- •N≡Ga3 dangling bond with an added F, near the interface of SiO$_2$ on polar-face GaN, interface 2 (SiO$_2$ on N-polar GaN(000$\bar{1}$)), 1.0 Å into the GaN: r²SCAN (remark: one site in one model; the site was built around H, so may be tight; a lower structure may be missing; the passivant doesn't stay bonded at the defect; the defect moves or rebonds away from this site; not checked against measurements) binding energy (positive if bound) relative to interstitial F 4.9 Å into the GaN (Fermi level at mid-gap of GaN) 1.36 eV, binding energy (positive if bound) relative to interstitial F 4.9 Å into the GaN (Fermi level at the CBM of GaN) 0.82 eV